DFT results

We ran rev-vdW-DF2 on Zr₃TiPd₁₂ (P3̄m1, No. 164) and found that its density of states within about 0.4 eV of the Fermi energy is 0.292 states/eV per atom.
When the FeCo₄Ni₄ (001) surface (I4/mmm, No. 139) (film 6.9 angstroms in thickness) is calculated with hybrid DFT (HSE06) (remark: doubtful: it includes the strain energy of another functional's geometry), the surface energy σ is 1.61 J/m2.